Simulation summary

formula & system & theory & number of gauche torsions along the tails, N_g [per cell] & ⟨N_bonds⟩ (molecule–surface) [per molecule] & mean molecule–substrate nitrogen–lanthanum bond distance [angstrom] \\
\hline
bare hexagonal La2O3(0001) & ordered monolayer of the amine C10H6F17N (R-NH2 → RNH2*, R = 1H,1H,2H,2H-perfluorodecyl), grafting density 2.99 molecules/nm², 2 per simulation cell & rev-vdW-DF2 & 1 & 1 & 2.75 \\